Compound  Space group  Case  Functional  Average distance between the defect C atom and 3 neighboring B atoms [angstrom]  Average distance between the defect Be atom and 3 neighboring N atoms [angstrom]
BN  F4̄3m, #216  beryllium–carbon defect pair (Be_B–C_N), charge state 0, C_3v symmetry  PBEsol at r2SCAN's lattice  1.548  1.594